Computed values

Q: What does SevenNet-l3i5 (machine-learned potential) give for SrTi2Ir3 [P4/mmm]?
A: The V/N is 17.8 Å³/atom.

Task: estimate the HSEsol result for CoRh2Pt [I-4m2].
Answer: net magnetization 0.82 Bohr magnetons per atom

Q: What does DSH give for cubic ordered MgS0.25Se0.75 [Pm-3m] (+1.6% [110] uniaxial strain)?
A: The theoretical minimum vertical band gap is 2.958 eV.

Task: estimate the PET-MAD-S 1.6 (machine-learned potential) result for orthorhombic YCu3Zn2 [Cmmm] (remark: without LO-TO splitting).
Answer: maximum zone-center phonon frequency (no LO-TO splitting) 258 cm⁻¹